First-principles data

compound & system & method & net atomic charge of cadmium from intrinsic atomic orbitals [e] & mean intrinsic atomic orbital charge per catecholate ligand [e] & mean IAO charge of the aqua ligands [e] & most positive H atomic charge (IAO) [e] \\
\hline
[Cd(C6H4O2)2(H2O)2]²⁻ anion in water & distorted trigonal bipyramidal, singlet, ligand bound by 3 phenolic O; ligand, in any protonation state: catecholate & ωB97M-V/SMD//B3LYP-D4 with no outer waters & 1.54 & -1.68 & -0.09 & 0.407 \\